When Ag2NiAu9 (space group C2/m, monoclinic) is calculated with EAM (force field) (remark: without LO-TO splitting), the highest optical phonon frequency at Γ is 153 1/cm.
When CdHgSTe (space group P3m1, trigonal) (+1% equibiaxial strain in (11-20)) is calculated with GGA-PBEsol (remark: without LO-TO splitting), the highest optical phonon frequency at Γ is 237 1/cm.
We ran MACE-MPA-0 (machine-learned potential) on ErZrCo2 (space group Amm2, orthorhombic) (remark: without LO-TO splitting) and found that its highest optical phonon frequency at Γ is 200 1/cm.
When C10H8N2S (space group P-1, triclinic) (at 3 GPa) is calculated with MACE-MPA-0+D3(BJ) (machine-learned potential) (remark: doubtful: it relaxed to a cell whose proportions differ from the given one's by over 8%; without LO-TO splitting), the highest optical phonon frequency at Γ is 3235 1/cm.
When Ba2InP2 (space group Cmc21) is calculated with PET-OMat-S (machine-learned potential) (remark: without LO-TO splitting), the highest optical phonon frequency at Γ is 241 1/cm.
We ran SevenNet-l3i5 (machine-learned potential) on CeTeF (space group P4/nmm, tetragonal) (remark: without LO-TO splitting) and found that its highest optical phonon frequency at Γ is 229 1/cm.
We ran SevenNet-0 (machine-learned potential) on Ru3Cd7 (space group Im-3m, cubic) (remark: without LO-TO splitting) and found that its highest optical phonon frequency at Γ is 252 1/cm.
When Mn2Hg2SeTe3 (space group Cm) is calculated with MACE-MPA-0 (machine-learned potential) (remark: without LO-TO splitting), the highest optical phonon frequency at Γ is 198 1/cm.